Simulation summary

Task: estimate the r2SCAN+rVV10 result for Ca3LaAs3 in R3c.
Answer: ρ 4.40 g/cm3, ΔE vs. competing phases 5 meV atom⁻¹ and E_coh per atom 4.39 eV per atom

Q: What does r²SCAN give for Sr2AlS3 in P2?
A: The ρ is 3.12 g/cm3, the ΔE vs. competing phases is 111 meV atom⁻¹ and the E_coh per atom is 4.59 eV per atom.

Q: What does r²SCAN give for Sr3NiZn2Sb4 in P-1?
A: The ρ is 5.56 g/cm3, the ΔE vs. competing phases is 77 meV atom⁻¹, the E_coh per atom is 3.07 eV per atom and the DOS(E_F) is 0.20 per eV per atom.

Q: What does r2SCAN+U give for CuOsO3 in C2/m?
A: The ρ is 7.13 g/cm3 and the ΔE vs. competing phases is 123 meV atom⁻¹.

Task: estimate the r2SCAN+rVV10 result for Zr3CO4 in C2/m.
Answer: ρ 6.10 g/cm3, ΔE vs. competing phases 95 meV atom⁻¹, E_coh per atom 7.65 eV per atom and DOS(E_F) 0.02 per eV per atom

Task: estimate the r2SCAN+rVV10 result for In2VAsSe6 in Pm.
Answer: ρ 5.23 g/cm3, ΔE vs. competing phases 49 meV atom⁻¹, E_coh per atom 3.53 eV per atom and DOS(E_F) 0.10 per eV per atom

Task: estimate the r²SCAN result for Sm16AsS15 in Im-3m.
Answer: ρ 6.69 g/cm3, ΔE vs. competing phases 5 meV atom⁻¹ and DOS(E_F) 0.46 per eV per atom

Task: estimate the r2SCAN+rVV10 result for spinel MgSc2Se4.
Answer: ρ 4.14 g/cm3 and E_coh per atom 4.84 eV per atom

Q: What does r2SCAN+rVV10 give for NiRh4Bi5 in P4/mmm?
A: The ρ is 11.88 g/cm3, the ΔE vs. competing phases is 246 meV atom⁻¹, the E_coh per atom is 4.04 eV per atom and the DOS(E_F) is 0.65 per eV per atom.

Q: What does r²SCAN give for ZrWO4 in C2/c?
A: The ρ is 8.56 g/cm3, the ΔE vs. competing phases is 185 meV atom⁻¹, the E_coh per atom is 6.91 eV per atom and the DOS(E_F) is 0.08 per eV per atom.

Q: What does r2SCAN+rVV10 give for MoS in Cm?
A: The ρ is 6.23 g/cm3, the ΔE vs. competing phases is 49 meV atom⁻¹, the E_coh per atom is 5.23 eV per atom and the DOS(E_F) is 0.17 per eV per atom.

Task: estimate the r2SCAN+rVV10 result for Hf2O3Se in R-3m.
Answer: ρ 9.03 g/cm3, ΔE vs. competing phases 289 meV atom⁻¹ and E_coh per atom 7.10 eV per atom